Simulation summary

CsKSn2Sb2 in P3m1 | HSE06 | calculated band gap 0.66 eV
WZnN2 in P63/mmc, no. 194 | HSE06 | calculated band gap 0.00 eV
Nb11Ta7Te24 in Pm, no. 6 | rev-vdW-DF2 | calculated band gap 0.00 eV
Ir2Ba3O9 in P63/mmc, no. 194 | HSE06 | calculated band gap 2.25 eV
alpha-KrF2 in I4/mmm | HSE06 | calculated band gap 4.89 eV
SnHfRb2Cs6O8 in P1, no. 1 | r2SCAN | calculated band gap 3.22 eV
ZnHf2Zr3Ta2O16 in P21 | HSE06 | calculated band gap 4.75 eV
NaBiTe2 in R-3m | HSE06 | calculated band gap 1.59 eV
ScGd3O6 in P21/c, no. 14 | HSE06 | calculated band gap 6.15 eV
La3GeSe2 in Immm, no. 71 | r²SCAN+rVV10 | calculated band gap 0.00 eV
Be4Si11H21 in P-1, no. 2 | HSE06 | calculated band gap 3.05 eV
BiAl2P in I-42d, no. 122 | r²SCAN+rVV10 | calculated band gap 1.15 eV
AgScS2 in P3m1 | G0W0 with spin-orbit coupling | calculated band gap 2.86 eV
GaHgGeSi4As3 in P1, no. 1 | G0W0 with spin-orbit coupling | calculated band gap 1.32 eV
InSbSe in Pnma, no. 62 | HSE06 | calculated band gap 1.18 eV
PdPo7O16 in P1 | HSE06 | calculated band gap 1.95 eV
SnHgRa2 in Fm-3m, no. 225 | HSE06 | calculated band gap 0.33 eV
V2Nb3Al10Li5N20 in P21, no. 4 | HSE06 | calculated band gap 2.86 eV
norbergite-type Al3BO6 | HSE06 | calculated band gap 7.62 eV
W6VO12 in R-3, no. 148 | HSE06 | calculated band gap 1.28 eV
AlLaSr2Ge2O9 in Cmcm, no. 63 | HSE06 | calculated band gap 5.08 eV
Ag2BaSiTe4 in I-42m, no. 121 | HSE06 | calculated band gap 0.75 eV
Sb4TeSe5 in R-3m | HSE06 | calculated band gap 0.44 eV
barium hexafluorostannate (BaSnF6) in R-3, no. 148 | HSE06 | calculated band gap 7.85 eV